DFT results

With DFT-HSE06, we obtain for Be2AsBr [Pna21, no. 33] a calculated E_g^dir of 3.69 eV and a calculated band-gap energy (incl. SOC) of 3.35 eV.

Calculations on Ba3LiSiTe4I3 [P63, no. 173] with DFT-HSE06 yield a calculated E_g^dir of 2.71 eV, a D_calc of 4.77 g/cm^3 and a signed distance to the hull of all other phases (positive above) of 19 meV per atom.

With HSEsol, we obtain for CuP15 [P21/c, no. 14] a calculated E_g^dir of 1.98 eV, a D_calc of 2.64 g/cm^3 and a signed distance to the hull of all other phases (positive above) of 13 meV per atom.

Calculations on IrSr3AsH5 [P-6, no. 174] with DFT-r2SCAN yield a calculated E_g^dir of 1.28 eV.

Calculations on Bi3AsO6 [P21/m] with DFT-r2SCAN yield a calculated E_g^dir of 2.18 eV.

With DFT-HSE06, we obtain for Nb2CaO6 [P21/c, no. 14] a calculated E_g^dir of 4.76 eV.

Calculations on Al2SbAs [Pmc21, no. 26] with DFT-HSE06 yield a calculated E_g^dir of 1.54 eV and a calculated band-gap energy (incl. SOC) of 1.41 eV.

With DFT-HSE06, we obtain for Li8Te3S [I4/mmm, no. 139] a calculated E_g^dir of 3.22 eV.